Simulation summary

[GGA-PBEsol] diffusive transport of nitrogen in the bulk of molybdenum (remark: the same calculation in r2SCAN missed its lab check): migration energy of the N interstitial = 0.79 eV
[GGA-PBEsol] N migration along the Σ5 (210)[001] symmetric tilt grain boundary in fcc Au (remark: the same calculation in r2SCAN missed its lab check): N interstitial migration barrier along [001] = 0.45 eV